DFT results

ligand substitution [Ru(H$_{2}$O)$_{6}$]³⁺ + C$_{3}$H$_{5}$O$_{3}$⁻ → [Ru(C$_{3}$H$_{5}$O$_{3}$)(H$_{2}$O)$_{4}$]²⁺ + 2 H$_{2}$O in water, ligand, in any protonation state: L-lactate by ωB97M-V/SMD//B3LYP-D4 with no outer waters (remark: this method missed its lab check; the method's mean absolute error on like measurements is 8.1 log units) -> log10 of the binding constant at 25 °C 14.4, standard Gibbs energy of reaction at 25 °C -82.3 kJ/mol
amorphous InGaZnO4, O atom (bonded to 1 In and 2 Ga; 2.89 Å from the defect) at interstitial H (charge -1; as a hydroxyl; nearest metals Ga at 2.5 Å, Zn at 2.7 Å, In at 3.0 Å, In at 3.2 Å and Zn at 3.6 Å) by r2SCAN (remark: such values missed their lab check; a learned potential made the glass; metals trap two of the electrons, and in HSE06 such forms are almost never as stable as charge +1; includes a lasting rearrangement of the glass) -> quadrupole coupling C_Q of ¹⁷O 5.03 MHz, field-gradient asymmetry η 0.12
polar orthorhombic (Pca21) HfO2 with La on 6.25% of the cation sites, Gd on 6.25% of the cation sites and compensating vacancies on 3.12% of the O sites, stress-free, one quasi-random Hf28La2Gd2O62 cell, single domain, axis 1 the long one and 3 along the polarization as counted from fluorite by HSE06 (remark: not checked against measurements; the polar phase is strongly distorted) -> piezoelectric constant e33 -0.66 C/m², piezoelectric constant e31 -0.45 C/m², piezoelectric constant e32 -0.85 C/m², piezoelectric constant e15 0.02 C/m², piezoelectric constant e24 0.73 C/m²
the first transition state in the aqueous cleavage of the Al-O bond of [Al(OH)3-OSi(OH)3]⁻ (a cluster model of a silicate of Al) by F⁻, 3 further explicit waters, etchant at 1 mol/L, a path on which the metal first binds the new group; at this point: Al-F forms by B3LYP-D4/C-PCM (remark: continuum solvation is poor at so high a charge) -> Al-O distance (bond to the leaving group) 1.776 Å, magnitude of the imaginary frequency 132 cm-1, Al-F distance (forming bond) 2.386 Å, angle between the forming bond and the bond to the leaving group 85 degrees